First-principles data

Crystal & System & Method & Remark & Result \\
\hline
amorphous SiO$_{2}$ with 4.1 OH groups per square nanometer & reaction O-H* + O-Zr(NEtMe)3* → (O)2Zr(NEtMe)2* + HNEtMe (later ligand exchange; following O-H* + Zr(NEtMe)4 → O-Zr(NEtMe)3* + HNEtMe; the grafted Zr is bonded to one O of the surface), 1.45 nm² surface cell & rev-vdW-DF2//r²SCAN+rVV10 & not checked against measurements; may be largely strain; one patch of a glass that a learned potential made & reaction energy (to the separated products) -0.07 eV; reaction energy (to the adsorbed products, before desorption) -0.67 eV; desorption energy of the gaseous product 0.60 eV \\
InGaZnO$_{4}$ in a low-density amorphous state at 5.53 g/cm³ & Zn atom (bonded to 4 O; 3.95 Å from the defect) at an O vacancy (charge +2; the missing O was bonded to 1 Ga and 3 Zn; nearest metals Ga at 2.3 Å, Zn at 2.6 Å, Zn at 3.1 Å, Zn at 3.5 Å and Ga at 3.6 Å) & r2SCAN meta-GGA & not checked against measurements; a learned potential made the glass; without the cell's charged background, about 0.2 eV higher per unit of positive charge; with the core hole its sign may differ & initial-state Zn 1s binding-energy shift (relative to its element's mean in the defect-free film) 0.43 eV; initial-state Zn 1s binding-energy shift (relative to the same atom without the defect) -0.01 eV \\